First-principles data

At the binary-encounter-Bethe (BEB) theory on Hartree-Fock orbitals with an ωB97M-V threshold level, gaseous InMe2(OH) (name: hydroxodimethylindium) (remark: not checked against measurements) shows a Maxwellian electron-impact ionization rate coefficient at T_e = 2 eV of 2.3e-16 m³/s, a Maxwellian electron-impact ionization rate coefficient at T_e = 3 eV of 2e-15 m³/s, a Maxwellian electron-impact ionization rate coefficient at T_e = 5 eV of 1.4e-14 m³/s and a Maxwellian electron-impact ionization rate coefficient at T_e = 10 eV of 7.4e-14 m³/s.
According to binary-encounter-Bethe (BEB) theory on Hartree-Fock orbitals with an ωB97M-V threshold, gaseous RhCp(SMe2) (name: (cyclopentadienyl)(dimethyl sulfide)rhodium) (remark: not checked against measurements; Hartree-Fock's electronic state may differ from DFT's; a ground state's spin is unsure) has a Maxwellian electron-impact ionization rate coefficient at T_e = 2 eV of 2e-15 m³/s, a Maxwellian electron-impact ionization rate coefficient at T_e = 3 eV of 1e-14 m³/s, a Maxwellian electron-impact ionization rate coefficient at T_e = 5 eV of 4.7e-14 m³/s and a Maxwellian electron-impact ionization rate coefficient at T_e = 10 eV of 2e-13 m³/s.
At the binary-encounter-Bethe (BEB) theory on Hartree-Fock orbitals with an ωB97M-V threshold level, gaseous ReMe3 (name: trimethylrhenium) (remark: not checked against measurements; Hartree-Fock's electronic state may differ from DFT's) shows a Maxwellian electron-impact ionization rate coefficient at T_e = 2 eV of 9.1e-16 m³/s, a Maxwellian electron-impact ionization rate coefficient at T_e = 3 eV of 5e-15 m³/s, a Maxwellian electron-impact ionization rate coefficient at T_e = 5 eV of 2.6e-14 m³/s and a Maxwellian electron-impact ionization rate coefficient at T_e = 10 eV of 1.2e-13 m³/s.
According to binary-encounter-Bethe (BEB) theory on Hartree-Fock orbitals with an ωB97M-V threshold, gaseous SbMe2(iPr) (name: isopropyldimethylantimony) (remark: not checked against measurements) has a Maxwellian electron-impact ionization rate coefficient at T_e = 2 eV of 8.1e-16 m³/s, a Maxwellian electron-impact ionization rate coefficient at T_e = 3 eV of 5.2e-15 m³/s, a Maxwellian electron-impact ionization rate coefficient at T_e = 5 eV of 2.9e-14 m³/s and a Maxwellian electron-impact ionization rate coefficient at T_e = 10 eV of 1.4e-13 m³/s.
At the binary-encounter-Bethe (BEB) theory on Hartree-Fock orbitals with an ωB97M-V threshold level, gaseous NbI5 (name: niobium pentaiodide) (remark: not checked against measurements; its ionization threshold is unsure; Hartree-Fock's electronic state may differ from DFT's) shows a Maxwellian electron-impact ionization rate coefficient at T_e = 2 eV of 1.7e-15 m³/s, a Maxwellian electron-impact ionization rate coefficient at T_e = 3 eV of 1.2e-14 m³/s, a Maxwellian electron-impact ionization rate coefficient at T_e = 5 eV of 6.4e-14 m³/s and a Maxwellian electron-impact ionization rate coefficient at T_e = 10 eV of 2.7e-13 m³/s.
According to binary-encounter-Bethe (BEB) theory on Hartree-Fock orbitals with an ωB97M-V threshold, gaseous HfCl3(NMe2) (name: trichloro(dimethylamido)hafnium) (remark: not checked against measurements; Hartree-Fock's electronic state may differ from DFT's) has a Maxwellian electron-impact ionization rate coefficient at T_e = 2 eV of 3.5e-16 m³/s, a Maxwellian electron-impact ionization rate coefficient at T_e = 3 eV of 3.2e-15 m³/s, a Maxwellian electron-impact ionization rate coefficient at T_e = 5 eV of 2.3e-14 m³/s and a Maxwellian electron-impact ionization rate coefficient at T_e = 10 eV of 1.3e-13 m³/s.
According to binary-encounter-Bethe (BEB) theory on Hartree-Fock orbitals with an ωB97M-V threshold, gaseous GaFI (name: fluoroiodogallium) (remark: not checked against measurements) has a Maxwellian electron-impact ionization rate coefficient at T_e = 2 eV of 3.6e-16 m³/s, a Maxwellian electron-impact ionization rate coefficient at T_e = 3 eV of 2.7e-15 m³/s, a Maxwellian electron-impact ionization rate coefficient at T_e = 5 eV of 1.5e-14 m³/s and a Maxwellian electron-impact ionization rate coefficient at T_e = 10 eV of 7e-14 m³/s.
At the binary-encounter-Bethe (BEB) theory on Hartree-Fock orbitals with an ωB97M-V threshold level, gaseous TeCl4 (name: tellurium tetrachloride) (remark: not checked against measurements) shows a Maxwellian electron-impact ionization rate coefficient at T_e = 2 eV of 2.7e-16 m³/s, a Maxwellian electron-impact ionization rate coefficient at T_e = 3 eV of 2.7e-15 m³/s, a Maxwellian electron-impact ionization rate coefficient at T_e = 5 eV of 2e-14 m³/s and a Maxwellian electron-impact ionization rate coefficient at T_e = 10 eV of 1.1e-13 m³/s.
At the binary-encounter-Bethe (BEB) theory on Hartree-Fock orbitals with an ωB97M-V threshold level, gaseous W(C6H6)(CO)3 (name: (benzene)tricarbonyltungsten) (remark: not checked against measurements; Hartree-Fock's electronic state may differ from DFT's) shows a Maxwellian electron-impact ionization rate coefficient at T_e = 2 eV of 2e-15 m³/s, a Maxwellian electron-impact ionization rate coefficient at T_e = 3 eV of 9.7e-15 m³/s, a Maxwellian electron-impact ionization rate coefficient at T_e = 5 eV of 4.4e-14 m³/s and a Maxwellian electron-impact ionization rate coefficient at T_e = 10 eV of 1.9e-13 m³/s.
According to binary-encounter-Bethe (BEB) theory on Hartree-Fock orbitals with an ωB97M-V threshold, gaseous HfF2(OH) (name: difluoro(hydroxo)hafnium) (remark: not checked against measurements; Hartree-Fock's electronic state may differ from DFT's) has a Maxwellian electron-impact ionization rate coefficient at T_e = 2 eV of 3.4e-16 m³/s, a Maxwellian electron-impact ionization rate coefficient at T_e = 3 eV of 1.8e-15 m³/s, a Maxwellian electron-impact ionization rate coefficient at T_e = 5 eV of 9.2e-15 m³/s and a Maxwellian electron-impact ionization rate coefficient at T_e = 10 eV of 4.4e-14 m³/s.
According to binary-encounter-Bethe (BEB) theory on Hartree-Fock orbitals with an ωB97M-V threshold, gaseous ZrCl3Br (name: bromotrichlorozirconium) (remark: not checked against measurements; Hartree-Fock's electronic state may differ from DFT's) has a Maxwellian electron-impact ionization rate coefficient at T_e = 2 eV of 2.5e-16 m³/s, a Maxwellian electron-impact ionization rate coefficient at T_e = 3 eV of 2.6e-15 m³/s, a Maxwellian electron-impact ionization rate coefficient at T_e = 5 eV of 2e-14 m³/s and a Maxwellian electron-impact ionization rate coefficient at T_e = 10 eV of 1.1e-13 m³/s.
At the binary-encounter-Bethe (BEB) theory on Hartree-Fock orbitals with an ωB97M-V threshold level, gaseous NiS (name: nickel monosulfide) (remark: not checked against measurements; Hartree-Fock's electronic state may differ from DFT's) shows a Maxwellian electron-impact ionization rate coefficient at T_e = 2 eV of 3.7e-16 m³/s, a Maxwellian electron-impact ionization rate coefficient at T_e = 3 eV of 2.5e-15 m³/s, a Maxwellian electron-impact ionization rate coefficient at T_e = 5 eV of 1.3e-14 m³/s and a Maxwellian electron-impact ionization rate coefficient at T_e = 10 eV of 5.6e-14 m³/s.
According to binary-encounter-Bethe (BEB) theory on Hartree-Fock orbitals with an ωB97M-V threshold, gaseous Te(OH) (name: hydroxotellurium) (remark: not checked against measurements) has a Maxwellian electron-impact ionization rate coefficient at T_e = 2 eV of 4.9e-16 m³/s, a Maxwellian electron-impact ionization rate coefficient at T_e = 3 eV of 2.9e-15 m³/s, a Maxwellian electron-impact ionization rate coefficient at T_e = 5 eV of 1.4e-14 m³/s and a Maxwellian electron-impact ionization rate coefficient at T_e = 10 eV of 5.9e-14 m³/s.
According to binary-encounter-Bethe (BEB) theory on Hartree-Fock orbitals with an ωB97M-V threshold, gaseous Ga(allyl)Me (name: (allyl)(methyl)gallium) (remark: not checked against measurements) has a Maxwellian electron-impact ionization rate coefficient at T_e = 2 eV of 9.2e-16 m³/s, a Maxwellian electron-impact ionization rate coefficient at T_e = 3 eV of 4.9e-15 m³/s, a Maxwellian electron-impact ionization rate coefficient at T_e = 5 eV of 2.4e-14 m³/s and a Maxwellian electron-impact ionization rate coefficient at T_e = 10 eV of 1.1e-13 m³/s.
According to binary-encounter-Bethe (BEB) theory on Hartree-Fock orbitals with an ωB97M-V threshold, gaseous Cu(acac)(CO) (name: (acetylacetonato)(carbonyl)copper) (remark: not checked against measurements; Hartree-Fock's electronic state may differ from DFT's) has a Maxwellian electron-impact ionization rate coefficient at T_e = 2 eV of 4.4e-16 m³/s, a Maxwellian electron-impact ionization rate coefficient at T_e = 3 eV of 3e-15 m³/s, a Maxwellian electron-impact ionization rate coefficient at T_e = 5 eV of 1.9e-14 m³/s and a Maxwellian electron-impact ionization rate coefficient at T_e = 10 eV of 1e-13 m³/s.
According to binary-encounter-Bethe (BEB) theory on Hartree-Fock orbitals with an ωB97M-V threshold, gaseous InMe(OSiH3) (name: methyl(siloxo)indium) (remark: not checked against measurements) has a Maxwellian electron-impact ionization rate coefficient at T_e = 2 eV of 4.5e-16 m³/s, a Maxwellian electron-impact ionization rate coefficient at T_e = 3 eV of 3e-15 m³/s, a Maxwellian electron-impact ionization rate coefficient at T_e = 5 eV of 1.8e-14 m³/s and a Maxwellian electron-impact ionization rate coefficient at T_e = 10 eV of 8.7e-14 m³/s.